Simulation summary

Task: estimate the MACE-MPA-0 (machine-learned potential) result for the point defect Au_{Cu} in CuLi2O4Rh (P2/m) (1 in 4).
Answer: substitution energy E_sub 1.6 eV

Task: estimate the rev-vdW-DF2 result for Au substituting for Pt in Pt2Si3 (P63/mmc) (1 in 16) (remark: doubtful: it includes the strain energy of another functional's geometry).
Answer: substitution energy E_sub 1.6 eV

Q: What does vdW-DF3-opt2 give for the point defect Mg_{Al} (next to 4 N) in Al3AsN2 (P63mc) (1 in 24) (remark: doubtful: it includes the strain energy of another functional's geometry)?
A: The substitution energy E_sub is -0.8 eV.

Task: estimate the r2SCAN meta-GGA result for the point defect In_{Si} (4-fold site) in CoGe2PdSi2 (R3m) (1 in 8).
Answer: substitution energy E_sub 0.1 eV

Q: What does r2SCAN+SOC give for the point defect Zr_{Nb} in GeNb2 (I4/mcm) (1 in 16)?
A: The substitution energy E_sub is -0.5 eV.

Task: estimate the r2SCAN meta-GGA result for Ge substituting for Si in NaAlSi (P4/nmm) (1 in 8).
Answer: substitution energy E_sub -0.3 eV

Task: estimate the optB88-vdW result for the point defect Bi_{Mg} in MgPbSe2 (R3m) (1 in 7) (remark: doubtful: it includes the strain energy of another functional's geometry).
Answer: substitution energy E_sub 2.5 eV

Task: estimate the HSE06+D3(BJ) result for Ge substituting for Al (site 2 of 4) in Al2TeSe (P3m1) (1 in 16) (remark: doubtful: it includes the strain energy of another functional's geometry).
Answer: substitution energy E_sub 1.9 eV

Task: estimate the r2SCAN meta-GGA result for the point defect Sc_{Y} in GeInS4Y (P21) (1 in 4).
Answer: substitution energy E_sub 1.0 eV

Task: estimate the SevenNet-l3i5 (machine-learned potential) result for the point defect Pt_{Cu} in wurtzite-stannite Cu2GeS4Zn (Pmn21) (1 in 8).
Answer: substitution energy E_sub 1.2 eV

Task: estimate the MACE-MPA-0 (machine-learned potential) result for the point defect Bi_{Mo} (site 3 of 3) in Mo3S2Te6W (Pm) (1 in 6) (remark: doubtful: it includes the strain energy of another functional's geometry).
Answer: substitution energy E_sub 1.7 eV

Q: What does PBEsol+D3 give for the point defect Sb_{Mg} in Cd2HgMgS4 (Pm) (1 in 4) (remark: doubtful: it includes the strain energy of another functional's geometry)?
A: The substitution energy E_sub is 4.3 eV.

Task: estimate the HSE06 hybrid DFT result for the point defect Sb_{Se} (site 3 of 4) in RuSe8Ta3 (Cm) (1 in 16) (remark: doubtful: it includes the strain energy of another functional's geometry).
Answer: substitution energy E_sub 2.1 eV

Q: What does WC give for Re substituting for Ag in AgInTe2 (I-42d) (1 in 10) (remark: doubtful: it includes the strain energy of another functional's geometry)?
A: The substitution energy E_sub is 3.9 eV.

Task: estimate the r2SCAN meta-GGA result for the point defect La_{Sr} in MoO6Sr3 (R-3) (1 in 12).
Answer: substitution energy E_sub -1.1 eV

Q: What does GGA-PBEsol give for N substituting for C (next to 1 Ti and 3 W) in WTiSiC3 (P3m1) (1 in 12)?
A: The substitution energy E_sub is -1.9 eV.

Task: estimate the r2SCAN+rVV10 result for the point defect Y_{Ba} (site 1 of 2) in six-layer hexagonal BaO3Ru (1 in 6).
Answer: substitution energy E_sub -0.9 eV

Task: estimate the BLYP result for the point defect Co_{Cu} in chalcopyrite CuInTe2 (1 in 8) (remark: doubtful: it includes the strain energy of another functional's geometry).
Answer: substitution energy E_sub 0.6 eV

Task: estimate the HSE06 hybrid DFT result for Ge substituting for As in Pa3As4 (I-43d) (1 in 16) (remark: doubtful: it includes the strain energy of another functional's geometry).
Answer: substitution energy E_sub 1.1 eV

Q: What does HSE06 hybrid DFT give for the point defect I_{S} (site 2 of 3) in Cd5S3Te2 (R3m) (1 in 12) (remark: doubtful)?
A: The substitution energy E_sub is 1.1 eV.

Task: estimate the OFR2 result for the point defect Pb_{Hf} in CHf6N (P-31c) (1 in 24) (remark: doubtful: it includes the strain energy of another functional's geometry).
Answer: substitution energy E_sub 1.9 eV

Task: estimate the GGA-PBEsol result for the point defect O_{C} in CNi3 (R-3c) (1 in 8).
Answer: substitution energy E_sub -0.5 eV

Task: estimate the HSE06 hybrid DFT result for S substituting for O in Cs2Rb2OBr2 (I4/mmm) (1 in 5).
Answer: substitution energy E_sub 0.4 eV

Q: What does r2SCAN+SOC give for the point defect S_{As} (site 1 of 3) in As6Pt4Sr (C2/c) (1 in 24) (remark: doubtful: it includes the strain energy of another functional's geometry)?
A: The substitution energy E_sub is 0.6 eV.